First-principles data

1. Al(111) with 0.9×10¹⁴ H/cm² on its terrace, etch step *AlH + *H → AlH2(g) (the Al is an adatom, and takes H from the terrace), 1.10 nm² surface cell: rev-vdW-DF2//r2SCAN+rVV10 (remark: not checked against measurements; the open-shell product is less sure; the saddle may be that of another motion) overall barrier including desorption (largest rise from any state to a later one) 2.32 eV
2. freestanding (001)-oriented tetragonal Hf0.5Zr0.5O2 (P42/nmc) thin film with a thickness of 6 cation layers, 3.6 x 3.6 x 5.2 Å reference cell for hkl, interleaved Hf and Zr planes, top and bottom surfaces each with 4 H2O adsorbed per 26 Å² cell: r2SCAN+rVV10 (remark: not checked against measurements; the film left that phase as it relaxed, and what it became depends on the search; some molecules are loosely bound and turn easily; sensitive to the arrangement of H) magnitude of the vacuum potential step across the slab 0.00 eV
3. formation of 2 O* from O2* on the Si-terminated (112) facet of tetragonal MoSi2 initially covered by 7.3 O adatoms per nm², surface cell area 1.24 nm²: harmonic transition-state theory on RPBE//rev-vdW-DF2 (remark: the surface itself rearranges; the layer rearranges into a lower form than its reference; an adsorbed state may be short-lived; it may split as it lands; the layer has a lower arrangement that the search missed; counts from the reactant's rearranged layer; the top may be too high, as its layer is in a higher form than the reactant's; may include a further rebuilding of the surface) log10 k_fwd (s⁻¹) at 200 °C 6.2, log10 k_fwd (s⁻¹) at 300 °C 7.4, log10 k_fwd (s⁻¹) at 400 °C 8.3
4. amorphous InGaZnO4 with 6.9 OH/nm², MoO2Cl2 adsorbed on a full inhibitor layer of aniline (bound by aniline + OH* → C6H6N* + H2O; 4.3 per nm²), less one molecule per cell,, 1.16 nm² supercell, gas pressure 10 Pa: transition-state theory on r2SCAN+rVV10 (remark: not checked against measurements; one patch of a glass that a learned potential made; the slab has a lower form; with estimated vibrations) common logarithm of the fraction of sites occupied by the intact molecule at equilibrium at 400 °C, disregarding reactions -5.5
5. the gas-phase dissociation Ta(O)H → TaH + O: ωB97M-V//ωB97X-D3(BJ) (remark: not checked against measurements; includes a large, rough spin-orbit shift; a ground state's spin is unsure) bond dissociation energy (BDE) at 0 K 7.80 eV
6. gaseous Cu(hfac)2, from the crystal with space group P-1, 1 formula unit per primitive cell: r2SCAN on an unrelaxed geometry taken from a crystal energy of the S = 3/2 state relative to the S = 1/2 state 258 kJ/mol
7. Al2O3 in the amorphous state, reaction Al-O + HBr → Al-Br + H-O of one molecule with one Al-O bond, one bond chosen for a low-lying TS, d(Al–O) = 1.77 Å, ∠Al–O–Al = 91° and 138° from this bond, 4 O on the attacked Al, 3 Al on the leaving O: PBE0-D3(BJ) on r2SCAN+rVV10 geometries (remark: the same calculation in r2SCAN+rVV10 missed its lab check on reaction energies; a learned potential made the glass; other bonds change too; the search is unsure in glasses with a metal; the molecule falls apart with no barrier; the attacked bond doesn't fully break) E(product) − E(empty glass) − E(free molecule) -0.09 eV
8. NiAl (Pm-3m, No. 221), Al vacancy (V_Al): RPBE (remark: the same calculation in r2SCAN missed its lab check on diffusion in compounds; its lowest form is Ni vacancy plus Ni on Al's site) effective defect formation energy in the stoichiometric compound at 300 °C 1.14 eV
9. bare C54-TiSi2(001) slab, reaction BuSH → SBu* + H* (by S-H scission; BuSH = butanethiol), 1.57 nm² supercell: optB88-vdW//r2SCAN+rVV10 (remark: not checked against measurements; the slab has a lower form) reaction energy with the products still adsorbed, referenced to the separated reactants -2.14 eV
10. Cu(hfac)2 adsorbed on Al-terminated θ-CuAl2(001) precovered with 3.8 CH3 per nm², 1.83 nm² cell, hfac: hexafluoroacetylacetonate: r2SCAN+rVV10//rev-vdW-DF2 (remark: the same calculation in rev-vdW-DF2 missed its lab check on clean surfaces; the surface itself rearranges; it may split as it lands; the search may have missed a lower arrangement of the layer) energy of adsorption (negative = exothermic) -6.30 eV
11. isolated neutral Ca–Hg atom pair, CM-frame energies, classical scattering off the repulsive wall of the lowest electronic state found: scalar-relativistic LDA (remark: not checked against measurements) diffusion cross section at 100 eV 4.60 Å², diffusion cross section at 300 eV 2.83 Å², diffusion cross section at 1000 eV 1.56 Å², diffusion cross section at 3000 eV 0.820 Å²
12. BaHg2Tl2 (P4_2/mnm, No. 136), at the r2SCAN equilibrium geometry: LAK product of bulk resistivity and electron mean free path for current along a, with constant mean free path 38.0 ×10⁻¹⁶ Ω m², (ρ₀λ)_c, constant mean free path 21.0 ×10⁻¹⁶ Ω m², resistivity-mean free path product ρλ in the constant-λ approximation (from the orientationally averaged conductivity) 30.0 ×10⁻¹⁶ Ω m²
13. monoclinic HfO2 (P2_1/c, No. 14), N–N defect pair (N_i–N_i), charge +2, at a 3-fold site of O, C1 symmetry, local vibrational mode: the highest of 4, shared by the defect's N and N: PBEsol at r2SCAN's lattice (remark: its lab check passed, but had no case like this) harmonic vibrational frequency 1648 cm-1
14. gas-phase dissociative electron attachment e⁻ + SnMe(OH)3 → Sn(OH)3 + CH3⁻: B2GP-PLYP-D3(BJ)//ωB97X-D3(BJ) (remark: not checked against measurements) reaction threshold energy from thermochemistry at 0 K 2.93 eV
15. gaseous PtS, name: platinum monosulfide: ωB97M-V//ωB97X-D3(BJ) 2S+1 (ground state) 3
16. FeSi-type RuSi, F at an interstitial site (F_i): HSE (remark: an unsure finite-size correction; a level near a band edge may be too shallow; a lower state may be missing; spin-orbit coupling matters here, and is left out; a less sure level; this method missed its lab check) (0/+) level relative to the valence band maximum 0.34 eV, (0/+) level's depth below the conduction band minimum 0.41 eV